Calculated properties

Formula  Space group  Functional  E_surf [J/m^2]
(101̄1)-oriented rhombohedral HgInPSe surface  R3m, no. 160  r2SCAN+rVV10  0.67
(010)-oriented orthorhombic PaPo₂Te₃ surface  Cmcm, no. 63  r2SCAN+rVV10  0.10
(111)-oriented tetragonal CuNb₂Ti surface  P4/nmm, no. 129  r2SCAN  2.15
(221)-oriented cubic Cu₄Ge₄Li₇Mg surface  P4̄3m, no. 215  PBEsol  1.10
(010)-oriented orthorhombic B₆Re₂Ru surface  Cmcm, no. 63  r2SCAN  3.12
(0001)-oriented rhombohedral MoO₆Sc₃ surface  R3̄, no. 148  r2SCAN+U  1.51
(105)-oriented tetragonal Ga₄LiMg₂ surface  I4/mmm, no. 139  r2SCAN  0.66
(011̄3)-oriented trigonal CMoNTa surface  P3m1, no. 156  r2SCAN  3.24